First-principles data

compound & space group & case & functional & remark & log10 of the equilibrium association constant K = [XY]/([X][Y]) in dilute solution at 100 °C (pair and free-solute concentrations per host atom) & log10 of the equilibrium association constant K = [XY]/([X][Y]) in dilute solution at 400 °C (pair and free-solute concentrations per host atom) \\
\hline
Rh & Fm-3m, No. 225 & interstitial N paired with Ti substituting for Rh, supercell size: 108 sites & r2SCAN meta-GGA & not checked against measurements; the interaction reaches far, so further shells and periodic images may matter; only an order of magnitude, with no vibrational entropy & 5.9 & 3.6 \\